Fe6B5C (Amm2) | r2SCAN | calculated band gap E_g: 0.00 eV
triclinic O14V2W3 (P1) | r²SCAN+D4 | calculated band gap E_g: 2.03 eV
orthorhombic Cu3Hg2I7 (C222_1) | HSE06 with spin-orbit coupling | calculated band gap E_g: 1.34 eV
orthorhombic La4MgSi4 (Pnma) | r2SCAN | calculated band gap E_g: 0.00 eV
Zn3Al5Re4O11N5 (R3m) | r2SCAN | calculated band gap E_g: 2.41 eV
monoclinic ordered ZnSnAs0.5P1.5 (C2) | r²SCANh | calculated band gap E_g: 1.52 eV
monoclinic silicon ditelluride (P2_1/c) | HSE06+D3 | calculated band gap E_g: 0.98 eV
triclinic Gd8O24Ti7 (P-1) | HSE06 | calculated band gap E_g: 0.85 eV
triclinic scandium(III) sulfide (P-1) | HSE06 | calculated band gap E_g: 2.29 eV; vs measured: Sc2S3 (Fddd): band gap 2.78 eV
orthorhombic Ag2Ba3O5 (Immm) | r2SCAN | calculated band gap E_g: 0.00 eV
YB3O6 (P63/mmc) | r2SCAN | calculated band gap E_g: 4.60 eV
SbPS3 (P21/c) | r²SCAN+rVV10 | calculated band gap E_g: 2.02 eV
monoclinic AsSeTe (C2/m) | HSE06 | calculated band gap E_g: 0.65 eV
monoclinic CuMg20MnO24 (P2/m) | r²SCAN+U | calculated band gap E_g: 0.99 eV
orthorhombic As3Ba3In (Pnma) | HSE06 | calculated band gap E_g: 1.07 eV
tetragonal Ba5O2Sb2 (P4/mmm) | G0W0 with spin-orbit coupling | calculated band gap E_g: 1.09 eV
half-Heusler AuLuSn | HSE06 | calculated band gap E_g: 0.12 eV
triclinic B7Cl24Ga8N7 (P1) | r2SCAN | calculated band gap E_g: 2.70 eV
L12 NiPt3 (Pm-3m) | r2SCAN | calculated band gap E_g: 0.00 eV
tetragonal AsIn2LiTe2 (I-4m2) | HSE06 | calculated band gap E_g: 1.37 eV
triclinic Al8Cu3GaO15 (P1) | r2SCAN | calculated band gap E_g: 2.58 eV
(COS)(CO2)7 (P1) | HSE06 | calculated band gap E_g: 6.65 eV
orthorhombic Al20Ga3Nb5Ti2 (Cmmm) | r2SCAN | calculated band gap E_g: 0.00 eV
MgB2N2 (R-3m) | GW (G₀W₀@r²SCAN) | calculated band gap E_g: 3.70 eV